- antipolar orthorhombic Pbca HfO2, epitaxially strained to the (011) plane of the polar phase at -1% biaxial strain, in its own lowest-energy orientation: r2SCAN+rVV10 cell volume normalised by the number of cation sites 32.59 Å3, (σxx + σyy)/2 with z along the plane normal, tensile positive -3.5 GPa